Computed values

With r²SCAN on HSE06 geometries, we obtain for N on C's site next to a vacancy of Si in 3C-SiC (F-43m) (3C polytype, charge -1, spin 1, about C3v symmetry, nucleus: Si with 4 C at 1.87 to 1.89 Å, 4.64 Å from the atom with the most spin, mean of 3 alike) a net spin on the atom (in its Voronoi cell) of 0.004 electrons.